Computed values

We ran DFT (LDA) on a freestanding sheet of BiTeSe4 (space group P2/m, monoclinic) (1 layer thick) and found that its E_vac − E_F is 5.71 eV.
We ran DFT-r2SCAN on a (110) slab of RuPdAs (space group F-43m, cubic) (film thickness 8.1 Å) and found that its E_vac − E_F is 4.66 eV.
When a slab cut parallel to the (001) plane of NiSi (≈11 Å thick, Ni → Hf substitution at the outermost Ni sites) is calculated with DFT-PBEsol, the E_vac − E_F is 4.32 eV.
We ran DFT-r2SCAN on a (110) slab of Pd3Se (space group Cmcm, orthorhombic) (film thickness 4.5 Å) and found that its E_vac − E_F is 4.59 eV.